compound; case; method; remark; Mo 3d5/2 core-level binding energy (CLBE, Fermi-level reference, aligned to one measured peak) [eV]; ΔEB(Mo 3d5/2) relative to the substrate line [eV]; initial-state contribution to the substrate-referenced molybdenum 3d5/2 binding-energy shift [eV]; screening component of the substrate-referenced molybdenum 3d5/2 binding-energy shift [eV]
Mo(110)-(2×1)-O (θ = 1/2, 3-fold hollow sites); "surface Mo atom (bonded to O, H and 10 Mo; 1.2 Å below the adsorbate-free surface's top heavy atom) beside the adsorbed product of the step MeOH → OMe* + H* (MeOH dissociates at a bond to H), coverage 0.89 per nm²"; r2SCAN ΔSCF on r2SCAN+rVV10 geometries; the product may have lower forms; 228.11; 0.21; 0.31; -0.10